Calculated properties

In the lab, unstrained BN (h-BN, P63/mmc) shows a band gap of 6.1 eV. Within rev-vdW-DF2, h-boron nitride (+1.5% [1-100]/[0001] shear strain) (remark: doubtful: the cell isn't fully relaxed) is found to have a calculated band gap of 4.21 eV.